Task: estimate the PBEsol ΔSCF on r2SCAN+rVV10 geometries result for an N atom (in C8H25HfN4; bonded to 2 C and Hf; one of 3 alike) of reacted Hf(NMe2)4 (turned into C8H25HfN4 (with H from the slab, on O)) on Si0.5Ge0.5(100), with OH on each dimer's Si and H on its Ge, on alternate sides of the row (coverage 0.82 per nm²) (remark: not checked against measurements; one random arrangement of the alloy; other products may be lower).
Answer: N 1s XPS chemical shift vs. N bonded to 2 C and one Hf in gaseous tetrakis(dimethylamido)hafnium -0.87 eV

Q: What does r2SCAN+rVV10 give for the etch step (*O)2Si(OH)2 + H2O(g) → (*O)Si(OH)3 + *OH (H2O breaking the Si-O back bond; once the site has reacted with 1 H2O) on a-SiO₂ with a free-OH surface coverage of 1.4 groups/nm² (at the Si that starts bonded to O at 1.61, O at 1.62, O at 1.63 and O at 1.63 Å, whose 1.63 Å bond breaks, 1.45 nm² cell) (remark: one patch of a glass that a learned potential made; one site of one small amorphous model; the surface is metastable, as it has a lower form; charges from the smooth valence density)?
A: The total Bader charge of the gas-derived atoms at the transition state is -0.03 e and the sum of the Bader charges of the atoms from the gas phase (products adsorbed) is -0.09 e.